Simulation summary

We ran r²SCAN on Sr2HfReO6 (space group P21/c) and found that its formation energy from the elements is -2.98 eV atom⁻¹. We ran r²SCAN on NaTa2W3H5 (space group P4/mmm, tetragonal) and found that its formation energy from the elements is -0.06 eV atom⁻¹. We ran r2SCAN+rVV10 on Sr(OH)2·2H2O (space group Fmm2, orthorhombic) and found that its formation energy from the elements is -1.42 eV atom⁻¹. When Ta4CoSi (space group I422, tetragonal) is calculated with r²SCAN, the formation energy from the elements is -0.43 eV atom⁻¹. When Ru8H3 (space group P-3m1, trigonal) (non-spin-polarized) is calculated with GGA-PBE, the formation energy from the elements is 0.07 eV atom⁻¹. When Li6ZnGe2 (space group P-6m2) (no spin) is calculated with r²SCAN, the formation energy from the elements is -0.36 eV atom⁻¹. When PbC6ClF (space group P1, triclinic) is calculated with r2SCAN+rVV10, the formation energy from the elements is -0.63 eV atom⁻¹. When β-CeZnPO is calculated with r2SCAN+rVV10, the formation energy from the elements is -2.05 eV atom⁻¹. We ran r²SCAN on Ti2TaGaC2 (space group P63/mmc, hexagonal) and found that its formation energy from the elements is -0.86 eV atom⁻¹. We ran r2SCAN+rVV10 on K3Cu3AlF12 (space group R-3m, rhombohedral) and found that its formation energy from the elements is -2.32 eV atom⁻¹. We ran r2SCAN+rVV10 on AlN (space group Fm-3m, cubic) and found that its formation energy from the elements is -1.53 eV atom⁻¹. Measurements on AlN (wurtzite, P63mc) find a formation enthalpy of -318.4 kJ/mol (300 K). We ran GGA-PBEsol on Sc3Co (space group Cmcm) and found that its formation energy from the elements is -0.21 eV atom⁻¹. We ran r²SCAN on CaLaAlO4 (space group I4mm) and found that its formation energy from the elements is -3.47 eV atom⁻¹. When TlSbTe2 (space group R-3m, rhombohedral) is calculated with rev-vdW-DF2, the formation energy from the elements is -0.21 eV atom⁻¹. When K3Co2F7 (space group I4/mmm, tetragonal) is calculated with r²SCAN, the formation energy from the elements is -2.66 eV atom⁻¹. We ran r²SCAN on Li4ScRhSn2 (space group R3m, rhombohedral) and found that its formation energy from the elements is -0.56 eV atom⁻¹. We ran r2SCAN+U on MnRhIr2O5F3 (space group Pmn21, orthorhombic) and found that its formation energy from the elements is -1.58 eV atom⁻¹. We ran r²SCAN on Be2PN3 (space group Imm2) and found that its formation energy from the elements is -1.15 eV atom⁻¹. We ran PBE0 on CoIBr (space group I212121, orthorhombic) and found that its formation energy from the elements is -0.81 eV atom⁻¹. We ran rev-vdW-DF2 on NdTe2Se (space group Cmcm, orthorhombic) and found that its formation energy from the elements is -1.17 eV atom⁻¹. When K3PdP2I (space group P21/m) is calculated with r2SCAN+rVV10, the formation energy from the elements is -0.89 eV atom⁻¹. We ran r²SCAN on Au4In3Sn (space group Pmm2, orthorhombic) and found that its formation energy from the elements is -0.23 eV atom⁻¹. We ran r2SCAN+U+rVV10 on MnCrI4 (space group P21212, orthorhombic) and found that its formation energy from the elements is -0.66 eV atom⁻¹. When RbAuCl2 (space group C2/m, monoclinic) is calculated with r2SCAN+rVV10, the formation energy from the elements is -1.28 eV atom⁻¹. When RbVMo2O8 (space group P-3m1, trigonal) is calculated with r2SCAN+U, the formation energy from the elements is -2.17 eV atom⁻¹. When CePdBi (space group F-43m) is calculated with r²SCAN, the formation energy from the elements is -1.03 eV atom⁻¹. When BiMgO2Cl (space group P4mm, tetragonal) is calculated with r2SCAN+rVV10, the formation energy from the elements is -2.06 eV atom⁻¹. We ran r2SCAN+rVV10 on Ca3As2 (space group P-3m1, trigonal) and found that its formation energy from the elements is -1.36 eV atom⁻¹. When YHBr2 (space group P63/mmc, hexagonal) is calculated with r2SCAN+rVV10, the formation energy from the elements is -1.76 eV atom⁻¹. When Cu2Cr5Se8 (space group P-3m1) is calculated with r2SCAN+rVV10, the formation energy from the elements is -0.66 eV atom⁻¹. We ran r²SCAN on ZrFeCoAl (space group F-43m) and found that its formation energy from the elements is -0.32 eV atom⁻¹. When SnIrBr (space group P213, cubic) is calculated with vdW-DF3-opt2, the formation energy from the elements is -0.14 eV atom⁻¹.